Calculated properties

Crystal & Symmetry & Method & Imaginary part of the interband dielectric function at 3 eV & Imaginary part of the interband dielectric function at 5 eV \\
\hline
AgPd3Sc4 & P4/mmm, No. 123 & r2SCAN meta-GGA & 5.8 & 12 \\
PtSc2Si2 & Immm, No. 71 & r2SCAN meta-GGA & 10 & 11 \\